compound  symmetry  method  ρλ along the worst axis [×10⁻¹⁶ Ω m²]
CuGeTi  Pnma  r2SCAN meta-GGA  25.7
S2Sc3Te2  C2/m  r2SCAN meta-GGA  51.6
Cm2Ni2Cu  Immm  r2SCAN meta-GGA  27.9
AlMg2P2Ru5  P4/mbm  r2SCAN meta-GGA  23.8